PtCu5 (C2/m), (100) surface, 10.5 Å film
functional: MACE-MPA-0 (machine-learned potential)
surface energy: 1.5 J/m²

(10-10)-oriented δ′-NbN surface (P63/mmc), 5.1 Å thick layer
functional: r2SCAN+rVV10
remark: doubtful: it includes the strain energy of another functional's geometry
surface energy: 2.7 J/m²

(100)-oriented α-cristobalite-like CO2 surface, 4.1 Å thick layer
functional: PET-OMat-S (machine-learned potential)
surface energy: -1.0 J/m²

Cu2InAlO4 (P-3m1), (10-10) surface, 13.5 Å film
functional: r2SCAN+rVV10
surface energy: 0.7 J/m²

(110)-oriented TiWRuCu surface (P4mm), 4.4 Å thick layer
functional: AM05
remark: doubtful: it includes the strain energy of another functional's geometry
surface energy: 2.3 J/m²

alpha-cristobalite GeO2 (P41212), (001) surface, 9.1 Å film
functional: PBE
surface energy: 1.4 J/m²

(10-10)-oriented hcp Ni surface, 17.2 Å thick layer
functional: PBE
surface energy: 1.9 J/m²
lab value: Ni (Fm-3m): mean surface energy 2.28 J/m²

(11-20)-oriented SiPb surface (P63mc), 6.6 Å thick layer
functional: PBE+D3(BJ)
remark: doubtful: it includes the strain energy of another functional's geometry
surface energy: 0.7 J/m²

Ga3AlAs4 (Cm), (010) surface, 4.1 Å film
functional: SCAN
remark: doubtful: it includes the strain energy of another functional's geometry
surface energy: 0.6 J/m²

(11-20)-oriented wurtzite MgO surface, 6.6 Å thick layer
functional: rigid-ion Morse (force field)
surface energy: 1.3 J/m²
lab value: MgO (Fm-3m): mean surface energy 1 J/m² (298 K, in vacuum)

Ag2F (P-3m1), (11-20) surface, 7.2 Å film
functional: PET-MAD-S 1.6 (machine-learned potential)
surface energy: 0.8 J/m²

(110)-oriented zinc blende GaP surface (F-43m), 9.7 Å thick layer
functional: rSCAN
remark: doubtful: it includes the strain energy of another functional's geometry
surface energy: 0.9 J/m²
lab value: surface energy 1.9 J/m² (zinc-blende, (110) face)